crystal; symmetry; case; theory; remark; result
SiBr3⁺ formation from gas-phase SiBr4 (e⁻ + SiBr4 → SiBr3⁺ + Br + 2e⁻); -; -; ωB97M-V//ωB97X-D3(BJ); not checked against measurements; minimum energy thermochemically required for the reaction at 0 K 11.29 eV
BuOH adsorbed on amorphous SiO2 with 4.1 F per nm²; -; coverage 0.69 per nm², intact; RPBE-D3//r2SCAN+rVV10; "not checked against measurements; one small patch, and a learned potential made the glass; the surface is metastable, as it has a lower form"; binding energy to the surface (negative if bound) -0.57 eV
elementary step CHOH* → HCO* + H* on the Si-terminated (011) surface of IrSi (axes b < a < c); -; -; r2SCAN+rVV10//rev-vdW-DF2; not checked against measurements; reaction energy with each species adsorbed separately -0.94 eV
wurtzite AlN; P63mc; W on Al's site, charge +3; HSE06; -; "radial distance R of the 3 nearest N atoms from W 1.87 Å; W–N stretching force constant for the 3 nearest N neighbors 25.9 eV/Å²; 4th shortest W–N interatomic distance 1.87 Å; bond-stretching force constant k between W and its 4th closest N atom 24.4 eV/Å²"